Calculated properties

When Co2B (101) [I4/mcm] on a Bi (01-12) [R-3m] substrate is calculated with r²SCAN+rVV10, the work of separation is 1.92 J/m², the shortest distance across is 2.56 Å and the contact potential is 0.53 eV.
When Sb2S3 (100) [Pnma] on a Hg2GeSe4 (001) [I-4] substrate is calculated with r²SCAN+rVV10, the work of separation is 0.29 J/m², the shortest distance across is 2.78 Å and the interface dipole is -0.26 eV.